Q: What does HSE06 give for Os_Ti in rutile TiO2 (0 charge state, total spin 1, close to D2h)?
A: The total spin population on the O atoms is 0.49 electrons, the total spin population on the Os atoms is 1.44 electrons and the total spin population on the Ti atoms is 0.07 electrons.

Task: estimate the HSE06 result for Zn_Sn in rutile SnO2 [P4_2/mnm] (Q = +2, S = 2, pseudo-C2v symmetry) (remark: a lower, rearranged state exists).
Answer: total spin population on the O atoms 4.05 electrons, total spin population on the Sn atoms -0.06 electrons and total spin population on the Zn atoms 0.01 electrons

Q: What does r2SCAN on HSE06 geometries give for the Si_Y–V_Y pair in cubic Y2O3 (q = -1, S = 1/2, 6-fold and 6-fold coordinated Y sites with mean O–Y distances of 2.28 and 2.28 Å, approximate C1 symmetry) (remark: this charge is never the stable one)?
A: The total spin population on the O atoms is 1.03 electrons, the total spin population on the Si atoms is 0.00 electrons and the total spin population on the Y atoms is -0.02 electrons.

Q: What does DD-PBE0 on HSE06 geometries give for the Sc_Zr–Sc_Zr pair in baddeleyite (ZrO2) (-1 charge state, S = 1/2, symmetry close to C1) (remark: this charge is never the stable one)?
A: The total spin population on the O atoms is 1.03 electrons, the total spin population on the Sc atoms is -0.02 electrons and the total spin population on the Zr atoms is -0.02 electrons.